Within PBE+U, AgAuCrO3 in C2/c, #15 is found to have a cell parameter a of 17.41 Å, a b lattice parameter of 7.204 Å, a cell parameter along the c axis of 5.226 Å and a β angle of the conventional unit cell of 102.8 deg.